formula, case, method, remark, result
As substituting for Si at the coincidence interface of tetragonal MoSi2(110) with TiN(001), "substituting for Si 1.4 Å from the interface plane, one solute atom per 1.06 nm², matched at 6:12 surface cells, rotated by 1.7°, TiN strained by 2.7% and -3.8%", r²SCAN, "not checked against measurements; an idealized interface, with no sites tried inside the TiN", E_seg vs. substitutional solute in bulk MoSi₂ (E_seg < 0: segregation favored) -0.63 eV
P substituting for Si at the (211) twin boundary in C11b MoSi2, "substituting on the most open Si site, one solute atom per 0.85 nm²", r²SCAN, not checked against measurements, E_seg vs. substitutional solute in bulk MoSi₂ (E_seg < 0: segregation favored) 0.02 eV
S substituting for Mo at the coincidence interface of tetragonal MoSi2(110) with N-terminated WC-type TaN(0001), "one solute atom per 0.71 nm², matched at 4:9 surface cells, rotated by 0.1°, TaN strained by 2.8% and 2.5%", PBEsol, "not checked against measurements; an idealized interface, with no sites tried inside the TaN", solute segregation energy to the energetically preferred site from a substitutional site in bulk MoSi₂ (negative if bound) -4.18 eV